A neutral tellurium vacancy (site 3 of 4) in Mo3 Te8 V1 in P-6m2, #187 (simulation box of 36 atoms) was studied in r2SCAN+rVV10, where its mean outward relaxation of the nearest neighbours around the defect equals 0.474 angstrom and its maximum host-atom displacement Δr_max equals 1.742 angstrom.